DFT results

* hydrogen-terminated silicon (110) surface with one H atom on each topmost Si, reaction Si3H8 → SiH(SiH3)2* + H* (opening one of the surface's Si-Si bonds), lateral cell area 1.25 nm², under 10 Pa of gas: transition-state theory on rev-vdW-DF2//r2SCAN+rVV10 (remark: this method missed its lab check on sticking probabilities; with estimated vibrations) log10 of the rate constant of the reaction from the adsorbed state in s⁻¹ (250 °C) -10.6
* bare W(110) surface, reaction HfCp(NMe2)3 → Hf(C5H5)(NMe2)2* + NMe2* (HfCp(NMe2)3 = (cyclopentadienyl)tris(dimethylamido)hafnium) at a full inhibitor layer of octylphosphonic acid (bound by OctPO3H2 → PC8H18O3* + ½ H2; 5.4 per nm²), lateral cell area 1.48 nm², under 10 Pa of gas: transition-state theory on optB88-vdW//r2SCAN+rVV10 (remark: not checked against measurements; a structure isn't fully relaxed; a surface atom is drawn up, over an unknown barrier; from a constrained structure, not a true saddle; its electronic state is in doubt; with estimated vibrations) log10 of the rate constant of the reaction from the adsorbed state in s⁻¹ (250 °C) -124.5
* bare Ru(0001), reaction [C4H9S]* + Hf(MeCp)2Me2 → Me* + [C4H9S]Hf(MeCp)2Me (Hf(MeCp)2Me2 = dimethylbis(methylcyclopentadienyl)hafnium) at a full inhibitor layer of butanethiol (bound by BuSH → C4H9S* + ½ H2; 5.7 per nm²), less one molecule per cell,, 1.57 nm² cell, gas at 10 Pa: transition-state theory on optB88-vdW//r2SCAN+rVV10 (remark: not checked against measurements; from a constrained structure, not a true saddle; with estimated vibrations) log10 of the rate constant of the reaction from the adsorbed state in s⁻¹ (250 °C) -31.4
* a-HfO$_{2}$ (6.7 OH/nm²), reaction O-[C4H12NSi]* + Hf(NMe2)4 → O-Hf(NMe2)3* + [C4H12NSi]NMe2 (Hf(NMe2)4 = tetrakis(dimethylamido)hafnium) at a full inhibitor layer of bis(dimethylamino)dimethylsilane (bound by SiMe2(NMe2)2 + H* → SiC4H12N* + C2H7N; 1.7 per nm²), lateral cell area 1.19 nm², under 10 Pa of gas: transition-state theory on rev-vdW-DF2//r2SCAN+rVV10 (remark: not checked against measurements; a higher saddle may lie on the way; an unconfirmed saddle; one patch of a glass that a learned potential made; other bonds change too; with estimated vibrations) log10 of the rate constant of the reaction from the adsorbed state in s⁻¹ (250 °C) -8.6
* native-oxide model for ruthenium consisting of a disordered RuO$_{2}$ layer on Ru(0001) with 3.8 OH per square nanometre, reaction C4H12NSi* + H2 → C4H13NSi + H* at a full inhibitor layer of bis(dimethylamino)dimethylsilane (bound by SiMe2(NMe2)2 + H* → SiC4H12N* + C2H7N; 1.9 per nm²), lateral cell area 1.57 nm², under 10 Pa of gas: transition-state theory on rev-vdW-DF2//r2SCAN+rVV10 (remark: r2SCAN+rVV10 missed its lab check on layers' densities and losses; its electronic state is in doubt; one patch of a glass that a learned potential made; the reference surface relaxed to a lower form; with estimated vibrations) log10 of the rate constant of the reaction from the adsorbed state in s⁻¹ (250 °C) -6.9
* OH-terminated a-MoO$_{3}$ (4.1 OH/nm²) as a model for molybdenum native oxide, reaction O-H* + Ru(cymene)(chd) → O-Ru(chd)(cymene·H)* (Ru(cymene)(chd) = (1,3-cyclohexadiene)(p-cymene)ruthenium), lateral cell area 1.46 nm², under 10 Pa of gas: transition-state theory on HSE06-D3(BJ)//r2SCAN+rVV10 (remark: r2SCAN+rVV10 missed its lab check on sticking probabilities; a lower path may exist; a spin crossing wasn't calculated; a structure isn't fully relaxed; its electronic state is in doubt; one patch of a glass that a learned potential made; with estimated vibrations) log10 of the rate constant of the reaction from the adsorbed state in s⁻¹ (250 °C) -4.6
* amorphous WO$_{3}$ surface bearing 4.1 OH groups per square nanometer, a model of the native oxide on W metal, reaction C5H13O3Si* + H2O → C5H14O3Si + OH* at a full inhibitor layer of trimethoxy(propyl)silane (bound by Si(nPr)(OMe)3 + H* → SiC5H13O2* + CH4O; 2.0 per nm²), lateral cell area 1.46 nm², under 10 Pa of gas: transition-state theory on HSE06-D3(BJ)//r2SCAN+rVV10 (remark: r2SCAN+rVV10 missed its lab check on layers' densities and losses; a higher saddle may lie on the way; one patch of a glass that a learned potential made; with estimated vibrations) log10 of the rate constant of the reaction from the adsorbed state in s⁻¹ (250 °C) -3.6
* bare Pt(111), reaction MoO2Cl2 → MoO2Cl* + Cl* at a full inhibitor layer of butanethiol (bound by BuSH → C4H9S* + ½ H2; 5.4 per nm²), 1.67 nm² cell, gas at 10 Pa: transition-state theory on optB88-vdW//r2SCAN+rVV10 (remark: not checked against measurements; from a constrained structure, not a true saddle; the top may be a constrained point on the way into the layer; the top of the way in, as none of the reaction's own was located; with estimated vibrations) log10 of the rate constant of the reaction from the adsorbed state in s⁻¹ (400 °C) -0.4
* wurtzite-type CoO(0001) surface with a bridging OH coverage of 5.7 nm⁻² (model of the native oxide of Co), reaction Ru(tmm)(CO)3 → C7H5O3Ru* + H* (by C-H scission; Ru(tmm)(CO)3 = tricarbonyl(trimethylenemethane)ruthenium) at a full inhibitor layer of butanethiol (bound by BuSH + OH* → C4H9S* + H2O; 5.7 per nm²), lateral cell area 1.40 nm², under 10 Pa of gas: transition-state theory on rev-vdW-DF2//r2SCAN+rVV10 (remark: not checked against measurements; a structure isn't fully relaxed; from a constrained structure, not a true saddle; this method nearly closes the oxide's gap; with estimated vibrations) log10 of the rate constant of the reaction from the adsorbed state in s⁻¹ (250 °C) -49.4
* monoclinic ZrO$_{2}$($\bar{1}$11), hydroxylated (4.5 bridging OH per nm²), reaction O-H* + Ru(EtCp)(dmpd) → O-Ru(dmpd)* + EtCpH (Ru(EtCp)(dmpd) = (2,4-dimethylpentadienyl)(ethylcyclopentadienyl)ruthenium), lateral cell area 1.33 nm², under 10 Pa of gas: transition-state theory on ωB97M-V//r2SCAN+rVV10 (remark: r2SCAN+rVV10 missed its lab check on sticking probabilities; crowded by its periodic images) log10 of the rate constant of the reaction from the adsorbed state in s⁻¹ (250 °C) -7.6
* hydroxylated α-cristobalite SiO$_{2}$(101) (4.9 single silanols/nm²), reaction O-[C3H9Si]* + HfCl4 → O-HfCl3* + [C3H9Si]Cl at a full inhibitor layer of (dimethylamino)trimethylsilane (bound by SiMe3(NMe2) + H* → SiC3H9* + C2H7N; 2.5 per nm²), less one molecule per cell,, lateral cell area 1.63 nm², under 10 Pa of gas: transition-state theory on rev-vdW-DF2//r2SCAN+rVV10 (remark: not checked against measurements; with estimated vibrations) log10 of the rate constant of the reaction from the adsorbed state in s⁻¹ (250 °C) -7.2
* bare (100) face of TiC, reaction Hf(NMe2)4 → C8H23HfN4* + H* (by C-H scission; Hf(NMe2)4 = tetrakis(dimethylamido)hafnium) at a full inhibitor layer of butanethiol (bound by BuSH → C4H9S* + H*; 2.5 per nm²), less one molecule per cell,, lateral cell area 1.21 nm², under 10 Pa of gas: transition-state theory on rev-vdW-DF2//r2SCAN+rVV10 (remark: not checked against measurements; crowded by its periodic images; with estimated vibrations) log10 of the rate constant of the reaction from the adsorbed state in s⁻¹ (250 °C) -6.0
* a-Ta$_{2}$O$_{5}$ (4.7 OH/nm²), reaction O-H* + SiMe3(NMe2) → O-SiMe3* + HNMe2 (SiMe3(NMe2) = (dimethylamino)trimethylsilane), lateral cell area 1.27 nm², under 10 Pa of gas: transition-state theory on rev-vdW-DF2//r2SCAN+rVV10 (remark: this method missed its lab check on sticking probabilities; a lower path may exist; one patch of a glass that a learned potential made; the slab has a lower form) log10 of the rate constant of the reaction from the adsorbed state in s⁻¹ (250 °C) 8.2, log10 of the reverse rate constant in s⁻¹ (250 °C) 2.1, log10 of the reaction probability per collision (250 °C) -2.8
* bare Cu(111) surface, reaction AlH3(NMe3) → AlH2(NMe3)* + H* (AlH3(NMe3) = trihydrido(trimethylamine)aluminium) at a full inhibitor layer of aniline (bound by aniline → C6H6N* + ½ H2; 5.4 per nm²), lateral cell area 1.48 nm², under 10 Pa of gas: transition-state theory on rev-vdW-DF2//r2SCAN+rVV10 (remark: not checked against measurements; a lower path may exist; from a constrained structure, not a true saddle; with estimated vibrations) log10 of the rate constant of the reaction from the adsorbed state in s⁻¹ (250 °C) -24.4
* H-terminated Si$_{0.5}$Ge$_{0.5}$(100)-(2×1) (one H per dimer atom), reaction Si-H* + MoF6 → Si-MoF5* + HF, lateral cell area 1.22 nm², under 10 Pa of gas: transition-state theory on rev-vdW-DF2//r2SCAN+rVV10 (remark: this method missed its lab check on sticking probabilities; a higher saddle may lie on the way; a structure isn't fully relaxed; an electron probably moves on adsorption; one random arrangement of the alloy; with estimated vibrations) log10 of the rate constant of the reaction from the adsorbed state in s⁻¹ (250 °C) 0.2
* hexagonal-phase La$_{2}$O$_{3}$(0001) hydroxylated to 10.0 OH groups/nm², reaction O-H* + HfCl4 → O-HfCl3* + HCl at a full inhibitor layer of aniline (bound by aniline + OH* → C6H6N* + H2O; 3.3 per nm²), lateral cell area 1.20 nm², under 10 Pa of gas: transition-state theory on HSE06-D3(BJ)//r2SCAN+rVV10 (remark: not checked against measurements; from a constrained structure, not a true saddle; the slab has a lower form; the surface has many forms, and lower ones may exist; with estimated vibrations) log10 of the rate constant of the reaction from the adsorbed state in s⁻¹ (250 °C) 2.4